1. Be2AsN3 [Cmc21]: PET-OMat-S (machine-learned potential) Hill-averaged shear modulus GH 150.2 GPa, Young's modulus (Voigt–Reuss–Hill average) 354.9 GPa, Poisson's ratio (Voigt–Reuss–Hill average) 0.182, polycrystalline longitudinal sound velocity 9.543 km s⁻¹, shear sound speed (polycrystalline) 5.952 km s⁻¹, Debye temperature (elastic) 945.3 K
2. Ti2MoGe6 [C222]: DFT (LDA) density of states within about 0.2 eV of the Fermi energy 0.316 states/eV per atom
3. SrAuGe2 [Cmcm]: r2SCAN+rVV10 theoretical energy gap 0.0 eV
4. 2H-YCuO2 [P63/mmc], -2.4% biaxial strain in the (10-10) plane: DFT-HSE06 theoretical energy gap 3.8 eV; vs measured: unstrained YCuO2 (phase not stated): optical gap = 3.5 eV
5. NiTiSb2O8 [Cmmm]: DFT (LDA) net magnetization 0.2 μB per atom
6. Ba2SrRuSe6 [R-3]: MACE-MPA-0 (machine-learned potential) (remark: without LO-TO splitting) top zone-centre optical mode 208 cm-1
7. CsKMgPb [Ama2]: DFT-HSE06 theoretical energy gap 0.2 eV
8. SrMg2P2O8 [P-3]: mBJ effective mass of electrons 0.57 m_0